Calculated properties

VZr4Hf3N8 (space group R-3m), neutral v_Zr (site 2 of 2), cell size N_atoms = 32 by PBEsol -> density of states within about 0.4 eV of the Fermi level 0.329 states/eV per atom, spin polarisation near the Fermi level 15.31 %, net spin moment of the cell 2.563 μB, largest spin moment on one atom 1.140 μB
ZrScTe (space group P4/nmm), Hf_Sc, site fraction 1/8 by PBEsol -> density of states within about 0.4 eV of the Fermi level 0.703 states/eV per atom
Zr2TaRh (space group P4/mmm), Hf substituting for Ta, 1 in 8 by BEEF-vdW -> density of states within about 0.4 eV of the Fermi level 0.912 states/eV per atom
Al4Cu2Ir2Ru (space group C2) by BLYP -> density of states within about 0.4 eV of the Fermi level 0.651 states/eV per atom
Ru4Mn2ScHf5 (space group I4/mmm) by r2SCAN -> density of states within about 0.4 eV of the Fermi level 0.552 states/eV per atom, spin polarisation near the Fermi level -53.14 %, largest spin moment on one atom 1.160 μB
MoZrN2 (space group P-6m2), S_N (next to 3 Mo and 2 Zr), site fraction 1/16 by LDA -> density of states within about 0.4 eV of the Fermi level 0.478 states/eV per atom
Ba2F5 (space group Ibam) by LDA -> density of states within about 0.4 eV of the Fermi level 0.990 states/eV per atom
HfTi2NbN4 (space group P4mm), C substituting for N (next to 1 Hf, 4 Nb and 1 Ti), 1 in 16 by PBEsol -> density of states within about 0.4 eV of the Fermi level 0.406 states/eV per atom
W2Ta2S7Te (space group P1) by LDA -> density of states within about 0.4 eV of the Fermi level 0.466 states/eV per atom
MoVO5 (space group P4/n), W_Mo, site fraction 1/4 by OFR2 -> density of states within about 0.4 eV of the Fermi level 0.123 states/eV per atom, spin polarisation near the Fermi level 34.54 %, largest spin moment on one atom 0.832 μB
ZnFe4Ta (space group F-43m), Zr_Ta, site fraction 1/4 by LDA -> density of states within about 0.4 eV of the Fermi level 0.893 states/eV per atom, spin polarisation near the Fermi level -11.63 %, net spin moment of the cell 20.39 μB, largest spin moment on one atom 1.404 μB
Ca9In4N (space group P-1) by HSEsol -> density of states within about 0.4 eV of the Fermi level 0.548 states/eV per atom
CoGe (space group R-3m) by PBEsol -> density of states within about 0.4 eV of the Fermi level 0.720 states/eV per atom, spin polarisation near the Fermi level -39.45 %, shear modulus (Hill average) 28.96 GPa, Young's modulus (Hill average) 82.30 GPa, elastic constant C11 216.6 GPa, elastic constant C12 156.4 GPa
Sn2Cu4Sr (space group I4/mcm), Ba_Sr, site fraction 1/4 by PBEsol -> density of states within about 0.4 eV of the Fermi level 0.313 states/eV per atom
Au5InGe (space group P4/mmm), Sn substituting for In, 1 in 4 by r2SCAN -> density of states within about 0.4 eV of the Fermi level 0.310 states/eV per atom
In2Ag2MgBa (space group P-3m1), Pb_In, doped with 25% lead by MS-PBEl -> density of states within about 0.4 eV of the Fermi level 0.457 states/eV per atom
NiPt2Ti3 (space group P21/m) by HSE06 -> density of states within about 0.4 eV of the Fermi level 0.538 states/eV per atom
AlCo2Si2 (space group P-3m1), Mo_Co, doped with 8.33% molybdenum by mTASK -> density of states within about 0.4 eV of the Fermi level 0.343 states/eV per atom
Cu6AgPt (space group P4/mmm), Au_Ag, site fraction 1/4 by r2SCAN-L -> density of states within about 0.4 eV of the Fermi level 0.276 states/eV per atom
Sr3Cu2Fe2As4 (space group P-3m1), neutral Sr vacancy (next to 6 As, 3 Cu and 3 Fe), 33-atom cell by BEEF-vdW -> density of states within about 0.4 eV of the Fermi level 0.498 states/eV per atom, spin polarisation near the Fermi level -24.47 %, net spin moment of the cell 17.82 μB, largest spin moment on one atom 2.806 μB
Sn4La10O3 (space group I4/mmm), neutral V_La (site 3 of 4), cell size N_atoms = 34 by TM -> density of states within about 0.4 eV of the Fermi level 0.841 states/eV per atom
InAl5P4Sb2 (space group P3m1), Se substituting for Sb (next to 1 Al and 3 In), 1 in 6 by r2SCAN -> density of states within about 0.4 eV of the Fermi level 0.175 states/eV per atom
InPd12Zr3 (space group P4/mmm), neutral V_Zr (site 1 of 2), cell size N_atoms = 32 by optB88-vdW -> density of states within about 0.4 eV of the Fermi level 0.572 states/eV per atom
GaIr6Ru (space group P4/mmm) by r2SCAN -> density of states within about 0.4 eV of the Fermi level 0.652 states/eV per atom
Ga6RuSr2 (space group P-3), Cd_Ga, site fraction 1/18 by r2SCAN -> density of states within about 0.4 eV of the Fermi level 0.426 states/eV per atom
VMoS2Se2 (space group P-6m2), neutral Se_Mo, cell size N_atoms = 24 by rev-vdW-DF2 -> density of states within about 0.4 eV of the Fermi level 0.583 states/eV per atom, spin polarisation near the Fermi level -10.42 %, net spin moment of the cell 2.198 μB, largest spin moment on one atom 0.552 μB
RuKO3 (space group R-3m), Ir_Ru, site fraction 1/8 by PBEsol -> density of states within about 0.4 eV of the Fermi level 0.356 states/eV per atom
V3B2 (space group P4/mbm), Cu_V (6-fold site), doped with 16.7% copper by HSE06 -> density of states within about 0.4 eV of the Fermi level 0.365 states/eV per atom
MoTi2HfN4 (space group P-3m1), neutral Hf_Ti, cell size N_atoms = 32 by PBEsol -> density of states within about 0.4 eV of the Fermi level 0.476 states/eV per atom
Ba2IrGaN (space group P4/mmm), Cs substituting for Ba, 1 in 12 by PBEsol -> density of states within about 0.4 eV of the Fermi level 0.576 states/eV per atom
Na2IrF6 (space group P-31m), neutral F vacancy, 27-atom cell by PBEsol -> density of states within about 0.4 eV of the Fermi level 0.587 states/eV per atom, spin polarisation near the Fermi level -41.51 %, net spin moment of the cell 2 μB, largest spin moment on one atom 0.474 μB
Ge2Si13C (space group Cm) by PBEsol -> density of states within about 0.4 eV of the Fermi level 0.069 states/eV per atom